DFT results

Y(EtCp)3 adsorbed on α-cristobalite SiO2(101) with 4.9 single silanols per nm², coverage 0.61 per nm², intact / HSE06-D3//r2SCAN+rVV10 (remark: the same calculation in r2SCAN+rVV10 missed its lab check) / adsorption energy (negative if bound): -1.39 eV
gas-phase reaction TiCl4 + H2O → TiCl3(OH) + HCl / r2SCAN-D4//PBE0-D3(BJ) (remark: not checked against measurements) / reaction enthalpy at 298 K: 11.7 kJ/mol
aqueous cleavage of the Si-O bond of Si(OH)2-O in the ring Si(OH)2O(SiH2O)4 (a cluster model of SiO2) by water, associative pathway in pure water, 3 extra explicit H2O / ωB97M-V/C-PCM//B3LYP-D4 (remark: this method missed its lab check) / Gibbs energy of the reactant complex relative to the separated reactants (25 °C): 8.7 kJ/mol / Gibbs energy of the first transition state relative to the separated reactants (Si-O forms, 25 °C): 55.1 kJ/mol / Gibbs energy of the first intermediate relative to the separated reactants (adduct, 25 °C): 52.6 kJ/mol / Gibbs energy of the second intermediate relative to the separated reactants (adduct, 25 °C): 90.3 kJ/mol / Gibbs energy of the third intermediate relative to the separated reactants (adduct, 25 °C): 77.1 kJ/mol / Gibbs energy of the product complex relative to the separated reactants (25 °C): 26.4 kJ/mol
a-InGaZnO4 (cooling rate 3 K/ps), O atom (bonded to 1 In, 2 Ga and 1 Zn; 3.75 Å from the defect) at interstitial H (charge -1; as a hydroxyl; nearest metals In at 2.3 Å, Ga at 2.5 Å, In at 2.5 Å, Ga at 2.8 Å and Zn at 3.0 Å) / LAK on r2SCAN geometries (remark: such values missed their lab check; a learned potential made the glass; metals trap two of the electrons, and in HSE06 such forms are almost never as stable as charge +1) / quadrupole coupling C_Q of ¹⁷O: 4.44 MHz
gas-phase reaction SnCl3(NSi2H6) → SnCl3 + NSi2H6, NSi2H6: disilylamido / a collision-limit estimate on CCSD(T)//PBE0-D3(BJ) (remark: not checked against measurements) / log10 of an upper bound on the high-pressure rate constant in s⁻¹ (200 °C): -17.5 / log10 of an upper bound on the high-pressure rate constant in s⁻¹ (300 °C): -11.0 / log10 of an upper bound on the high-pressure rate constant in s⁻¹ (400 °C): -6.4
pristine (111) facet of Cu, ordered monolayer of the phosphonic acid C12H11O3P (R-PO(OH)2 → RPO3H* + ½ H2, R = biphenyl-4-yl), Γ = 4.55 molecules nm⁻², 2/cell / rev-vdW-DF2 (remark: this kind of calculation missed its lab check; such changes were mostly too negative) / change in work function on coating: -2.06 eV
the gas-phase dissociative ionization e⁻ + SiH2(thf) → SiH(thf)⁺ + H + 2 e⁻, thf: tetrahydrofuran / CCSD(T)//ωB97X-D3(BJ) (remark: not checked against measurements) / thermochemical threshold energy at 0 K: 8.92 eV
Cu single atom + 2 V_S2 (adjacent columns) in free-standing 1H-MoS2 monolayer / HSE06+rVV10 on r2SCAN+rVV10 geometries (remark: not checked against measurements; leaving the opening costs more) / barrier to pass through the sheet from where it lands: 1.57 eV
gaseous MnBr(CO)5⁺, doublet, cation of: bromopentacarbonylmanganese / ωB97M-V//ωB97X-D3(BJ) (remark: a ground state's spin is unsure) / electronic energy of the sextet relative to the doublet: 0.06 eV
entrance-channel complex of the gas-phase HfCl4 + CH3OH → Hf(CH3O)Cl3 + HCl protolysis, 2S+1 = 1 / ωB97M-V//ωB97X-D3(BJ) (remark: not checked against measurements) / enthalpy at 298 K relative to the separated reactants: -83.3 kJ/mol
reaction Sc(CH3C(CH2)CH3)Cp2* → ScCp2* + CH3C(CH2)CH3* on Al/Sc-terminated Al3Sc(111) / optB88-vdW//rev-vdW-DF2 (remark: the same calculation in rev-vdW-DF2 missed its lab check; the path may rise further; only an estimate, as no saddle converged) / activation barrier from the adsorbed reactant: 0.04 eV
L10 PdCd / GGA-PBEsol (remark: not checked against measurements) / ballistic conductance per area (across the (001) plane): 0.840 ×10¹⁵ S/m² / ballistic conductance per area (across the (100) plane): 0.610 ×10¹⁵ S/m² / ballistic conductance per area (across the (110) plane): 0.520 ×10¹⁵ S/m² / ballistic conductance per area (across the (101) plane): 0.640 ×10¹⁵ S/m² / ballistic conductance per area (across the (111) plane): 0.615 ×10¹⁵ S/m² / ballistic conductance per area (mean over all planes): 0.643 ×10¹⁵ S/m²
N/Ti-terminated TiN(100) with adsorbed Ti(HCl)NCl3 / rev-vdW-DF2 (remark: some starts fell apart, so it may be short-lived) / net Bader charge on the adsorbate: -1.32 e / work function change on adsorption (one adsorbate per 1.07 nm²): 1.18 eV / highest harmonic wavenumber of the adsorbate: 2682 cm-1
cubic SiC (3C, F-43m) with 3.12% of the silicon atoms replaced by arsenic (1.5×10²¹ cm⁻³), periodic neutral impurities, r2SCAN lattice of the undoped host, spin-orbit coupling neglected / LAK on r2SCAN geometries (remark: not checked against measurements) / Fermi level above the conduction band edge: 0.618 eV
PO* → O* + P* on Si-terminated Mo3Si(110) / r2SCAN+rVV10//rev-vdW-DF2 (remark: not checked against measurements) / reaction energy (each species adsorbed separately): -0.82 eV
the reaction SiClN(C(CH3)(NCH3))(CH3)* → Me-amd* + SiCl* on Si-terminated MnP-type RhSi(011) (axes b < a < c), Me-amd: N,N'-dimethylacetamidinate / harmonic transition-state theory on rev-vdW-DF2 (remark: this method missed its lab check on barriers; a lower minimum than the products' lies just after the saddle) / log10 of the backward rate constant in s⁻¹ (300 °C, per site at unit coverages): 10.6